hexagonal germania, Si-on-Ge substitution next to a F-on-O substitution, charge +1, C1 symmetry, local vibrational mode: the 2nd highest of 9; RPBE at r2SCAN's lattice (remark: its lab check passed, but had no case like this; may lie within the host's longitudinal optical band); harmonic frequency 984 cm⁻¹
CuAu-I ordered InGaAs2 (P-4m2), Si on Ga's site next to a vacancy of In, In and Ga in alternate (001) planes (the real alloy is mostly random), charge 0, C1 symmetry, local vibrational mode: the highest of 3; HSE06 at r2SCAN's lattice; harmonic wavenumber for a supercell of 64 lattice sites with single-k-point sampling 373 cm⁻¹